First-principles data

| crystal | space group | functional | result |
|---|---|---|---|
| La2OS2 | P21/c | r2SCAN shifted to the HSE06 gap | refractive index at long wavelengths 2.36; electronic permittivity 5.55; refractive index at 589 nm 2.47; birefringence at long wavelengths 0.047; birefringence at 589 nm 0.057; Abbe number 16 |
| Na4MnGe2Se6 | C2 | r2SCAN shifted to the HSE06 gap | refractive index at 589 nm (at 41° from a) 2.41; refractive index at 589 nm (at 25° from c) 2.48; refractive index at 589 nm (along b) 2.57 |
| Rb3Li2TiF9 | P-3m1 | r2SCAN | energy above hull 22 meV/atom; cohesive energy 4.53 eV/atom; density 3.65 g/cm³ |
| RbPdCr2O8 | P-3 | r2SCAN | distance to the next valence band of its spin 0.85 eV |